Computed values

Task: estimate the r2SCAN + T-matrix and Boltzmann transport result for a substitutional vanadium atom in cubic diamond (C) (electrically neutral, paramagnetic with 1 unpaired e⁻) (remark: this method missed its lab check; leaves out scattering by the defect's spin or reorientation; rough, as it's largely extrapolated to long waves; rough, as its electronic state depends on the k-points).
Answer: lattice thermal conductivity at 300 K (1e21 defects/cm³) 140 W/(m K)

Q: What does HSE06 (partly with r2SCAN force constants) + T-matrix and Boltzmann transport give for the point defect Be_C in 4H-SiC in P6_3mc, #186 (4H phase, Be displaced from the quasi-cubic C site into an interstitial-vacancy-like geometry, +4 charge state, without phonon-electron scattering, isotropic average) (remark: the same calculation in r2SCAN missed its lab check on dopants that give free carriers; the defect's scattering is probably a little low; from a small supercell, whose images affect the defect strongly)?
A: The lattice thermal conductivity at 300 K (1e17 defects/cm³) is 469 W/(m K), the lattice thermal conductivity at 300 K (1e18 defects/cm³) is 453 W/(m K), the lattice thermal conductivity at 300 K (1e19 defects/cm³) is 363 W/(m K) and the lattice thermal conductivity at 300 K (1e20 defects/cm³) is 198 W/(m K).

Q: What does HSE06 (partly with r2SCAN force constants) + T-matrix and Boltzmann transport give for Al on Zn's site in ZnInGaO4 in R3m (ordered model, charge +1, no free-carrier scattering, 1e20 defects/cm³, averaged over directions) (remark: the same calculation in r2SCAN missed its lab check on dopants that give free carriers; the defect's scattering is probably a little low; the real, disordered material conducts heat much less well)?
A: The lattice thermal conductivity at 300 K (free paths limited by boundaries to 20 nm) is 5.36 W/(m K), the lattice thermal conductivity at 300 K (free paths limited by boundaries to 100 nm) is 9.49 W/(m K) and the lattice thermal conductivity at 300 K (free paths limited by boundaries to 1000 nm) is 16.2 W/(m K).

Task: estimate the HSE06 (partly with r2SCAN force constants) + T-matrix and Boltzmann transport result for Ga on Mg's site in MgO in Fm-3m (charge +1, no free-carrier scattering, 1e20 defects/cm³) (remark: the same calculation in r2SCAN missed its lab check on dopants that give free carriers).
Answer: lattice thermal conductivity at 300 K (with only the defect's mass change) 46.5 W/(m K)

Q: What does r2SCAN + T-matrix and Boltzmann transport give for Ca on Al's site in wurtzite AlN in P63mc (charge -1, no free-carrier scattering, 1e20 defects/cm³) (remark: this method missed its lab check on dopants that give free carriers; the defect's scattering is probably a little low)?
A: The lattice thermal conductivity at 300 K (perpendicular to c) is 165 W/(m K) and the lattice thermal conductivity at 300 K (along c) is 155 W/(m K).

Q: What does HSE06 (partly with r2SCAN force constants) + T-matrix and Boltzmann transport give for the point defect C_Si in beta-Si3N4 in P6_3/m, #176 (1E20 defects/cm3 of charge -2, C relaxes away from the ideal site, no phonon scattering by carriers, direction-averaged) (remark: the same calculation in r2SCAN missed its lab check on dopants that give free carriers; this method makes the pure crystal's conductivity far too high)?
A: The lattice thermal conductivity at 300 K (with only the defect's mass change) is 183 W/(m K).